Computed values

Compound  Space group  Case  Functional  Remark  Result
Nd3Au3Bi4  I-43d  (110) surface, ending in 2 Bi over NdAu, from the bulk band edges  r2SCAN+rVV10  4f levels left out  CBM depth below vacuum 4.22 eV
CaAgP  P-62m  Sr on Ag's site  r2SCAN with HSE06 band edges  -  trap level E_t − E_v (+1/0) 0.15 eV; trap depth E_c − E_t (+1/0) 0.01 eV
Si2(CN2)N2  Aea2  Si on N's site, site 8b at 0.03 0.09 0.06  r2SCAN with HSE06 band edges  further charges may be stable  emission FWHM at 300 K for electron capture in charge state 0 0.62 eV
aluminum arsenide  -  chlorine diffusing interstitially, zinc-blende, 1+ charge state  RPA+ on r2SCAN's orbitals  not checked against measurements  three-dimensional diffusion barrier 1.21 eV